crystal  space group  system  method  remark  result
bilayer of H-WSeTe (Se-W-Te from the bottom) midway between AbA BaB and AbA CbC stacking  -  stacking written from the bottom layer up, anion sites capitalized  r2SCAN+rVV10  not checked against measurements  stacking energy relative to AbA BaB 28.80 meV per unit cell; vertical distance between the nearest atomic planes of adjacent layers 3.560 angstrom; dipole potential step (upper vacuum relative to lower vacuum) 1387.8 mV
(0001) face of alpha-phase Al₂O₃, hydroxylated to 5.1 terminally bound and 5.1 bridge-bonded OH per nm²  -  O atom (bonded to C, and to Al of the surface) of intact adsorbed acetylacetone (enol), coverage 0.73 × 10¹⁴ cm⁻²  r2SCAN+rVV10  a bond of the surface opens  length of the O–C bond 1.26 angstrom; O–Al bond length to the surface 1.85 angstrom; height z (z = 0 at the top heavy atom of the adsorbate-free surface) 0.0 angstrom
HfZrO4  Pc  Al on Zr's site next to W on Hf's site, polar orthorhombic phase, Hf and Zr in alternate (001) planes, charge -2, spin 3/2, about C1 symmetry, nucleus: O with 1 Al at 1.87 Å, 1 W at 2.09 Å and 1 Zr at 2.15 Å, 2.09 Å from the atom with the most spin  r2SCAN on HSE06 geometries  -  CQ(¹⁷O) 3.18 MHz; spin-up minus spin-down electron count in the atom's Voronoi cell 0.125 electrons
intermediate in the aqueous oxidation of the Si-C bond of Si(OSiH3)2(OH)-CH3 (a cluster model of a low-k organosilicate) by H2SO5  -  3 further explicit waters, etchant at 1 mol/L, its parts already together, multistep oxidation; at this point: adduct  ωB97M-V/SMD//B3LYP-D4  -  WBI of the Si–C bond to the leaving group 0.82; IAO charge on the central Si atom 1.77 e; partial charge on the leaving carbon from intrinsic atomic orbital analysis -0.91 e
rhombohedral LaAlO₃  #167  complex formed by nitrogen incorporated on the oxygen sublattice and fluorine incorporated on the oxygen sublattice, charge 0, atom: F with 2 Al at 1.96 to 2.08 Å and 4 La at 2.60 to 2.87 Å, part of the defect  HSE06 ΔSCF on r2SCAN geometries  such values missed their lab check, which had only other elements  ΔEB(F 1s) relative to F_O (q = +1) -0.26 eV
H_i in a-In-Sn-O (In:Sn = 9:1)  -  total charge -1, r(H–Sn) = 1.81 Å, r(H–In) = 1.99 Å, r(H···O) = 2.50 Å to the nearest O  r²SCAN  a learned potential made the glass; this method's wavenumbers just missed their lab check  ω_max of H (harmonic) 1623 cm-1; net atomic charge of H from Bader analysis -0.42 e
interstitial O in amorphous In-Ga-Zn oxide (In:Ga:Zn = 4:1:1)  -  at a site where it rests at charge 0 as a peroxide ion, with O bonded to Zn at 2.08 Å, In at 2.16 Å, and O bonded to In at 2.18 Å, In at 2.31 Å, Zn at 2.36 Å  HISS  a learned potential made the glass; not checked against measurements, and a related check on crystals missed; one site in one model  Ec − ε(0/2-) 0.96 eV
amorphous InGaZnO4 (cooled at 270 K/ps)  -  O atom (bonded to 1 In, 1 Ga and 1 Zn; 2.16 Å from the defect) at an O vacancy with one H 2.1 Å away (charge -1; as H on metal; the missing O was bonded to 1 Ga and 3 Zn; the metals nearest to the vacant site are Ga at 1.7 Å, Zn at 1.8 Å, Zn at 2.0 Å, Zn at 2.6 Å and Zn at 2.7 Å)  r²SCAN  not checked against measurements; a learned potential made the glass; it may ionize in a larger cell; metals trap two of the electrons, and in HSE06 such forms are almost never as stable as charge +1; includes a lasting rearrangement of the glass; without the cell's charged background, about 0.2 eV higher per unit of positive charge; with the core hole its sign may differ  O 1s binding energy shift without final-state effects, relative to the O average in the defect-free film -0.33 eV; O 1s binding energy shift in the initial-state approximation, relative to the same atom without the defect 0.29 eV